(11-20) Ti3NiS6 surface (R-3, no. 148), film 8.6 angstroms in thickness | r2SCAN | N(E) within ~0.2 eV of E_F 0.379 states/eV per atom
Ti5Pt4Pd (P4/mmm, no. 123) | r2SCAN | formation energy per atom -0.9 eV per atom
(010) BaCu2P4 surface (Fddd, no. 70), film 12.6 angstroms in thickness | PET-OMAD-S (machine-learned potential) | surface energy σ 0.7 J/m^2
HfCo2P2 (P-3m1, no. 164) | PBEsol | B_0 197 GPa
InAl3P4 (Cm) | r2SCAN+D3(BJ)-ATM | theoretical largest gap near E_F 2.009 eV | theoretical HOMO-LUMO energy gap ΔE_HL 2.009 eV
MnFe3PtNi3 (Imm2), (100) surface, 8.9 Å film | HSE06 (remark: doubtful: it includes the strain energy of another functional's geometry) | surface energy σ 1.9 J/m^2
La3Ga6Si5Ge (R3, no. 146) | r2SCAN+D3(BJ)+SOC (remark: doubtful: it includes the strain energy of another functional's geometry) | excess enthalpy over a mechanical mixture of P-3m1 LaGa2Ge2 and P-3m1 LaGa2Si2 -0.339 meV per atom
(10-11) BaCa2P2 surface (P-3m1, no. 164), film 10.8 angstroms in thickness | r2SCAN | surface energy σ 0.5 J/m^2
ilmenite-type ZnTiO3 (R-3, no. 148), bismuth-on-zinc substitution, 1/8 substitution | HSE06 | theoretical largest gap near E_F 3.069 eV | theoretical HOMO-LUMO energy gap ΔE_HL 0.690 eV | net spin magnetisation per cell 1 μ_B | largest single-site spin moment (m_max) 0.627 μ_B; vs lab value: undoped ZnTiO3 (R-3): band gap = 3.06 eV
Mo3VS6Se2 (P-6m2, no. 187), neutral interstitial hydrogen atom, 36-atom simulation cell | rVV10 (remark: doubtful: the moment doesn't fit the electron count, so bands are partly filled on this k-mesh) | N(E) within ~0.4 eV of E_F 0.134 states/eV per atom | spin polarization near the Fermi level 2.34 % | net spin magnetisation per cell 1.285 μ_B | largest single-site spin moment (m_max) 0.313 μ_B
Sr4SbP2 (I-42d), neutral Sb-on-P antisite, 28-atom cell, from the pure elements | MACE-MPA-0 (machine-learned potential) | formation enthalpy 0.2 eV
Zn3CdS4 (Pm, no. 6) | SevenNet-l3i5 (machine-learned potential) | formation energy per atom -0.8 eV per atom
PdIn (P6/mmm, no. 191) | PBEsol | N(E) within ~0.4 eV of E_F 0.390 states/eV per atom
MnC2O6 (R-3, no. 148) | r2SCAN+rVV10 | net magnetic moment μ 0.3 μB per atom
Ga2SSe2 (Cm), (010) surface, 7.5 Å film | PBEsol | electron affinity 4.1 eV
Ba5Mg4In4 (P-1, no. 2), neutral barium monovacancy (4-fold site), 26-atom simulation cell | HSE06 | N(E) within ~0.4 eV of E_F 0.673 states/eV per atom